1. chromium tantalum vanadium oxide CrTaV$_2$O$_6$ (R3, No. 146): HSE net magnetic moment μ 0.0 μ_B/atom
2. titanium tantalum nitride TiTaN$_2$ (R$\bar{3}$m, No. 166): r²SCAN net magnetic moment μ 0.0 μ_B/atom
3. Sr$_2$MnO$_2$Cl$_2$ (I4/mmm, No. 139): r2SCAN+U net magnetic moment μ 0.0 μ_B/atom
4. barium zirconium oxide BaZrO$_3$ (Imma, No. 74): r2SCAN+rVV10 net magnetic moment μ 0.0 μ_B/atom
5. thallium strontium telluride Tl$_2$SrTe$_2$ (R$\bar{3}$m, No. 166): r2SCAN+rVV10 net magnetic moment μ 0.0 μ_B/atom
6. Tc2MnSn (Fm-3m): r²SCAN net magnetic moment μ 0.3 μ_B/atom
7. NiFeOF$_3$ (C2/m, No. 12): r²SCAN net magnetic moment μ 0.5 μ_B/atom
8. manganese iron germanide MnFeGe (Pnma, No. 62): r²SCAN net magnetic moment μ 1.8 μ_B/atom
9. Pb2MnNbO6 (P1): PBE+U net magnetic moment μ 0.0 μ_B/atom
10. Sc$_2$InAl intermetallic (Fm$\bar{3}$m, No. 225): r²SCAN net magnetic moment μ 0.0 μ_B/atom
11. BaSr3FeO5 (Pmmm): r2SCAN+rVV10 net magnetic moment μ 0.0 μ_B/atom
12. thallium zinc fluoride Tl$_3$Zn$_2$F$_7$ (Cmmm, No. 65): r²SCAN net magnetic moment μ 0.0 μ_B/atom
13. Na3Ca2Ac3S8 (R-3m): r²SCAN net magnetic moment μ 0.0 μ_B/atom
14. Hg$_3$Te$_2$Cl$_2$ (I2$_1$3, No. 199): r2SCAN+D4 net magnetic moment μ 0.0 μ_B/atom
15. ZrZn (Pm-3m): r2SCAN+rVV10 net magnetic moment μ 0.0 μ_B/atom
16. ThGe$_2$O$_6$ (C2/m, No. 12): r²SCAN net magnetic moment μ 0.0 μ_B/atom
17. Mg(OH)2 (Fdd2): rVV10 net magnetic moment μ 0.0 μ_B/atom
18. strontium lutetium zinc oxide SrLu$_2$ZnO$_5$ (Immm, No. 71): HSEsol net magnetic moment μ 0.0 μ_B/atom
19. scandium zirconium silicide Sc$_2$Zr$_3$Si$_4$ (P2$_1$/c, No. 14): r²SCAN net magnetic moment μ 0.0 μ_B/atom
20. Eu(OCN)2 (Fdd2): r2SCAN+rVV10 net magnetic moment μ 1.0 μ_B/atom
21. Gd$_6$InSn intermetallic (Fm$\bar{3}$m, No. 225): GGA-PBE net magnetic moment μ 5.7 μ_B/atom
22. K15Pb2 (I4/mmm): r²SCAN net magnetic moment μ 0.0 μ_B/atom
23. sodium neptunium fluoride Na$_2$NpF$_6$ (P321, No. 150): r²SCAN net magnetic moment μ 0.0 μ_B/atom
24. MnPdAs (P-62m): GGA-PBE net magnetic moment μ 0.0 μ_B/atom